Calculated properties

V6Mo (R-3), (21-30) facet | r²SCAN | surface energy γ 3.00 J/m2
Ca2AlPN4 (P2_1/m), (101) facet | r²SCAN | surface energy γ 1.32 J/m2
Cu2MgSnTe4 (I-42m), (110) facet | r²SCAN (remark: may be polar) | surface energy γ 0.41 J/m2
CaCo2As2 (I4/mmm), (103) facet | r²SCAN | surface energy γ 0.80 J/m2
SrCaPrSbO6 (P-1), (-112) facet | r²SCAN | surface energy γ 1.10 J/m2
MnBe2 (P6_3/mmc), (10-11) facet | r²SCAN | surface energy γ 2.75 J/m2
LiSr2Fe2N3 (C2/c), (101) facet | r²SCAN | surface energy γ 1.02 J/m2
Ca2Pd2Bi (P4/mbm), (100) facet | r²SCAN | surface energy γ 0.83 J/m2
VMo3 (Fm-3m), (210) facet | r²SCAN | surface energy γ 3.38 J/m2
ThGe2 (Cmcm), (111) facet | r²SCAN | surface energy γ 0.94 J/m2
SrSn3Se4 (Pm), (110) facet | r²SCAN+rVV10 | surface energy γ 0.46 J/m2
Bi3In5O12 (Ia-3d), (110) facet | r²SCAN (remark: may be polar) | surface energy γ 1.04 J/m2
Na2NdP5O15 (Cc), (110) facet | r²SCAN (remark: may be polar) | surface energy γ 0.88 J/m2
CaCu3Ga2 (P6/mmm), (30-31) facet | r²SCAN | surface energy γ 1.12 J/m2
ScTiO (P-3m1), (10-12) facet | r²SCAN | surface energy γ 1.32 J/m2
Ta8Ir (I4/mmm), (211) facet | r²SCAN+rVV10 | surface energy γ 3.27 J/m2
chalcopyrite-type ZnSnSb2, (114) facet | r²SCAN (remark: may be polar) | surface energy γ 0.61 J/m2
Fe2Co2Al (R-3m), (01-18) facet | r²SCAN | surface energy γ 2.60 J/m2
HfZn3 (P6_3/mmc), (21-30) facet | r²SCAN+rVV10 | surface energy γ 1.75 J/m2
V3Co (Pm-3n), (321) facet, no spin | r²SCAN | surface energy γ 3.28 J/m2
CdSnAsP (I2_12_12_1), (010) facet | r²SCAN | surface energy γ 0.67 J/m2
arsenopyrite-type OsAsS, (10-1) facet | r²SCAN+rVV10 | surface energy γ 2.03 J/m2
BiTa7O19 (P-6c2), (10-11) facet | r²SCAN | surface energy γ 1.22 J/m2
Sc4Zn (I4/mmm), (110) facet | r²SCAN | surface energy γ 1.24 J/m2
Mg3Nb2O8 (I41/a), (101) surface | r²SCAN | surface energy γ 1.15 J/m2
NiRh2Se4 (C2/m), (40-1) facet | r²SCAN+rVV10 | surface energy γ 0.81 J/m2
Ca2TaMoO6 (P21/m), (010) surface | r²SCAN+U | surface energy γ 1.37 J/m2
Sr2Ir2In (C2/c), (110) facet | r²SCAN | surface energy γ 1.04 J/m2
Ta2Fe3Ge (P6_3/mmc), (11-23) facet | r²SCAN | surface energy γ 2.76 J/m2
CaCo2O4 (Pnma), (100) surface, no spin | r²SCAN | surface energy γ 1.54 J/m2
Ga2PbTe (I-42d), (100) facet | r²SCAN+rVV10 | surface energy γ 0.56 J/m2
L12 TiAl3, (221) facet | r²SCAN | surface energy γ 1.40 J/m2